DFT results

triclinic AlGa3P4S12Se4 (P1)
functional: r²SCAN
hole mass (harmonic mean over directions): 0.855 m_e
energy of mixing from AlPS3Se and GaPS3Se in the P1 structure: 0.006 meV/atom

InGaSSe (P3m1)
functional: r2SCAN+D3(BJ)
hole mass (harmonic mean over directions): 0.367 m_e

Mg2ZnCdTe4 (I-4)
functional: r²SCAN
hole mass (harmonic mean over directions): 0.345 m_e
energy of mixing from MgZnTe2 and MgCdTe2 in the I-42d structure: 2.280 meV/atom

YScIn2N4 (P4mm)
functional: LDA
hole mass (harmonic mean over directions): 0.719 m_e

tetragonal Al2SrTe4 (P4/nbm)
functional: PBEsol
hole mass (harmonic mean over directions): 0.286 m_e
shear modulus (Hill average): 17.08 GPa
Young's modulus (Hill average): 42.59 GPa
elastic constant C11: 41.55 GPa
elastic constant C12: 18.90 GPa

orthorhombic SrCO3 (strontium carbonate) (Ama2)
functional: TM
remark: doubtful
hole mass (harmonic mean over directions): 3.747 m_e

rhombohedral SSb2Te2 (R-3m), 2D form, 2-layer stack
functional: LDA
hole mass (harmonic mean over directions): 0.217 m_e

monoclinic Ag2In2SeTe3 (Pc)
functional: r²SCAN
hole mass (harmonic mean over directions): 0.216 m_e
energy of mixing from AgInSe2 and AgInTe2 in the Pna21 structure: 3.998 meV/atom

BaAgF5 (P-1)
functional: r2SCAN+D3(BJ)-ATM
remark: doubtful
hole mass (harmonic mean over directions): 6.977 m_e

hexagonal NiO2 (nickel dioxide) (P63mc), 2D form, 2-layer stack
functional: rVV10
remark: doubtful: two programs disagree under rVV10
hole mass (harmonic mean over directions): 2.905 m_e

monoclinic NbO14TaY6 (C2)
functional: OFR2
hole mass (harmonic mean over directions): 1.875 m_e
energy of mixing from Y3TaO7 and Y3NbO7 in the C2221 structure: -0.009 meV/atom

MgCd2Hg2Se5 (I-4m2)
functional: r²SCAN
hole mass (harmonic mean over directions): 0.192 m_e

Ca3S5O (Imm2)
functional: PBEsol
hole mass (harmonic mean over directions): 2.293 m_e
highest zone-centre vibration of the computed cell: 684.1 cm⁻¹

tetragonal AgCu2PSe4 (I-42m)
functional: r²SCAN
hole mass (harmonic mean over directions): 0.210 m_e

monoclinic Ba2In2O5 (barium indate) (C2/m)
functional: PBEsol
remark: doubtful
hole mass (harmonic mean over directions): 1.394 m_e

monoclinic AsNa6PS8 (Pm)
functional: PBEsol
remark: doubtful
hole mass (harmonic mean over directions): 3.941 m_e

orthorhombic GeHf2O16SiTi4 (Immm)
functional: LDA+U
hole mass (harmonic mean over directions): 1.931 m_e

trigonal Al2As2BP (P3m1)
functional: vdW-DF
hole mass (harmonic mean over directions): 0.269 m_e

monoclinic BiSb2ScSe6 (Cm)
functional: r2SCAN+rVV10
hole mass (harmonic mean over directions): 0.518 m_e

Zn5SSe3Te (R3m)
functional: PBEsol
hole mass (harmonic mean over directions): 0.248 m_e
shear modulus (Hill average): 28.44 GPa
Young's modulus (Hill average): 74.17 GPa
elastic constant C11: 107.6 GPa
elastic constant C12: 43.11 GPa

rhombohedral GeHfMg2O6 (R3)
functional: r²SCAN
remark: doubtful
hole mass (harmonic mean over directions): 1.685 m_e

ScGa3Al2P6 (C222)
functional: HSE06
hole mass (harmonic mean over directions): 0.490 m_e
energy of mixing from Ga2AlP3 and Sc2AlP3 in the C222 structure: 32.43 meV/atom

InAl4P5 (I-4)
functional: rMS-RPBEl
hole mass (harmonic mean over directions): 0.353 m_e

rhombohedral Be3HgSTe3 (R3m)
functional: PBEsol
hole mass (harmonic mean over directions): 0.270 m_e
shear modulus (Hill average): 29.78 GPa
Young's modulus (Hill average): 76.63 GPa
highest zone-centre vibration of the computed cell: 494.3 cm⁻¹
energy of mixing from Be3HgTe4 and Be3HgS4 in the P-43m structure: 49.33 meV/atom
Poisson's ratio (Hill average): 0.286